Er-doped m-HfO2 (P21/c), 6.25 cat% Er, with 1.56% compensating O vacancies, -2% biaxial strain relative to the polar phase's (001) plane, lowest-energy orientation for this phase, one Hf30Er2O63 SQS cell | r2SCAN+rVV10 | CN_eff(Er): 6.7 | average bond distance of Er to its bonded neighbors: 2.233 angstrom | CN_eff(Hf): 6.5 | average bond distance of Hf to its bonded neighbors: 2.104 angstrom | CN_eff(O): 3.4 | average bond distance of O to its bonded neighbors: 2.109 angstrom
monoclinic (P21/c) Hf0.5Zr0.5O2 with Er on 6.25% of the cation sites and compensating vacancies on 1.56% of the O sites, clamped to the polar phase's (001) plane at +2% biaxial strain, in its own lowest orientation, one quasi-random Hf15Zr15Er2O63 cell | r2SCAN+rVV10 | CN_eff(Er): 6.8 | average bond distance of Er to its bonded neighbors: 2.259 angstrom | CN_eff(Hf): 6.6 | average bond distance of Hf to its bonded neighbors: 2.122 angstrom | CN_eff(Zr): 6.6 | average bond distance of Zr to its bonded neighbors: 2.136 angstrom